First-principles data

DFT (r2SCAN) predicts that silver incorporated on the ruthenium sublattice (Ag_Ru) in RuMoV2 in P4/mmm (1 in 8) has a density of states within about 0.4 eV of the Fermi level of 0.660 states/eV per atom.
DFT-PBEsol predicts that a neutral missing platinum atom (VPt) (next to 4 Mg and 8 Pt) in BiPt6Mg in P4/mmm (32-atom cell) has a density of states within about 0.4 eV of the Fermi level of 0.519 states/eV per atom.
rev-vdW-DF2 gives Sn2CdS3 in I4/mmm a density of states within about 0.4 eV of the Fermi level of 0.088 states/eV per atom.
DFT (r2SCAN) predicts that mercury incorporated on the indium sublattice (HgIn) in Ga2InY5 in Fmmm (1 in 4) has a density of states within about 0.4 eV of the Fermi level of 0.836 states/eV per atom.